Calculated properties

[DD-r2SCANH] LuGe2TaO8 (I-4), N substituting for O (site 2 of 2), 1 in 16: calculated largest energy gap near the Fermi level = 3.881 eV, calculated E_LUMO − E_HOMO = 3.881 eV, total spin moment m_s of the cell = 1 μB, largest atomic spin magnetic moment = 0.677 μB
[HSE06] CaHCl2 (P-1), Se substituting for Cl (site 1 of 2), 1 in 20: calculated largest energy gap near the Fermi level = 3.949 eV, calculated E_LUMO − E_HOMO = 1.925 eV, total spin moment m_s of the cell = 1 μB, largest atomic spin magnetic moment = 0.721 μB
[GW (G0W0 from r2SCAN)] Al4As3Sb (I-42m): calculated largest energy gap near the Fermi level = 1.766 eV, calculated E_LUMO − E_HOMO = 1.766 eV
[RS-DDH] Zn3Mg2S4Se (Cm, monoclinic), neutral S vacancy (site 3 of 4), supercell of 30 atoms: calculated largest energy gap near the Fermi level = 3.345 eV, calculated E_LUMO − E_HOMO = 3.345 eV
[AM05] TlHgInCl6 (P312), neutral Li interstitial, 27-atom cell (remark: doubtful: the moment doesn't fit the electron count, so bands are partly filled on this k-mesh): calculated largest energy gap near the Fermi level = 2.174 eV, calculated E_LUMO − E_HOMO = 0.000 eV
[r2SCAN] K2Li2HfSe4 (C2/m): calculated largest energy gap near the Fermi level = 1.410 eV, calculated E_LUMO − E_HOMO = 1.410 eV
[HSE06] arsenic pentasulfide (Fdd2, orthorhombic): calculated largest energy gap near the Fermi level = 3.103 eV, calculated E_LUMO − E_HOMO = 3.103 eV; vs experimental value: As2S5 (amorphous): optical gap = 2.2 eV (optical absorption edge)
[r2SCAN+D3(BJ)-ATM] Ba2Ag2SeTeF2 (P4mm): calculated largest energy gap near the Fermi level = 1.842 eV, calculated E_LUMO − E_HOMO = 1.842 eV
[r2SCAN] CuLuSrSe3 (Cmcm, orthorhombic), P at the Se position (5-fold site), sublattice concentration 1/18: calculated largest energy gap near the Fermi level = 1.310 eV, calculated E_LUMO − E_HOMO = 0.000 eV
[TASK] bismuth tantalate (Pnc2, orthorhombic): calculated largest energy gap near the Fermi level = 4.431 eV, calculated E_LUMO − E_HOMO = 4.431 eV; vs experimental value: BiTaO4 (phase not stated): band gap = 2.6 eV
[HSE06] InZnAsTe (R3m, rhombohedral), Cl at the Te position, sublattice concentration 1/7: calculated largest energy gap near the Fermi level = 0.924 eV, calculated E_LUMO − E_HOMO = 0.000 eV
[DSH] double perovskite Cs2NaSbCl6 (Fm-3m): calculated largest energy gap near the Fermi level = 5.379 eV, calculated E_LUMO − E_HOMO = 5.379 eV
[r2SCAN0] Zn7S6Te (R3m, rhombohedral), neutral antisite Te on the Zn sublattice (site 7 of 7), supercell of 42 atoms: calculated largest energy gap near the Fermi level = 1.854 eV, calculated E_LUMO − E_HOMO = 1.854 eV
[GW (G0W0 from HSE06)] SbSe11Cl6 (Cm), far pair (remark: doubtful: the cells may differ in a second way, such as a distortion that only some of them made, so their differences needn't come from the stated change): calculated largest energy gap near the Fermi level = 1.211 eV, calculated E_LUMO − E_HOMO = 1.211 eV
[AM05] ZnAu2F8 (P21/c), Hg substituting for Zn, 1 in 4: calculated largest energy gap near the Fermi level = 1.558 eV, calculated E_LUMO − E_HOMO = 1.558 eV
[DD-r2SCANH] TlRbS (R3m, rhombohedral), neutral H at an interstitial site, supercell of 36 atoms: calculated largest energy gap near the Fermi level = 1.649 eV, total spin moment m_s of the cell = 1 μB, largest atomic spin magnetic moment = 0.119 μB